Computed values

## monoclinic HfO$_2$ in No. 14, N-F pair (N$_{O}$–F$_{i}$)
PBE0 results
remark: N_O–F_i(0) can rearrange into a lower defect; N_O–F_i can rearrange into a lower defect; F_i can rearrange into a lower defect
pair binding energy (N$_{O}^{•}$ + F$_{i}$′ -> (N$_{O}$–F$_{i}$)$^{×}$, energy cost of separating the pair): 1.49 eV